Simulation summary

Formula & System & Functional & Remark & Solution energy at the most stable site (relative to the free gas, negative if bound, median of 5 cells) [eV] \\
\hline
amorphous porous organosilicate (SiCOH) with a 2:3 molar ratio of methyl groups to silicon (Si27C18O45H54 structural model) & one H2 molecule & PBE0-D3(BJ) on r2SCAN+rVV10 geometries & not checked against measurements; the glass is a bond-switching model & -0.12 \\
non-crystalline SiCN hydrogenated to 21 at.% H (cell formula Si46N32C26H28) & one NH3 molecule & PBE0-D3(BJ) on r2SCAN+rVV10 geometries & not checked against measurements; the glass is a bond-switching model; for the intact gas, which may also react with the glass; in some cells counted from a lower form of the glass & -0.94 \\